First-principles data

formula  symmetry  case  method  DOS near E_F (about ±0.2 eV) [states/eV per atom]  spin polarisation near the Fermi level [%]  largest on-site spin moment [μB]
(100) monoclinic Fe5Ni2 surface  C2/m, #12  8.2 Å thin film  DFT-PBE  1.019  -57.30  2.707